interstitial B at the Si-terminated CoSi₂(111) ∥ N-terminated WC-prototype TaN(0001) coincidence interface, lowest-energy site, one solute atom per 0.86 nm², 7:12 surface unit cell match, twist angle 10.9°, TaN strain -2.2% and -2.2% by DFT-r2SCAN (remark: an idealized interface, with no sites tried inside the TaN; a lower structure may exist; the clean interface may be only metastable) => smallest B-N spacing around the B solute 1.40 Å, Bader charge of the boron solute -0.20 e, Voronoi atomic volume of segregated B 8.4 Å³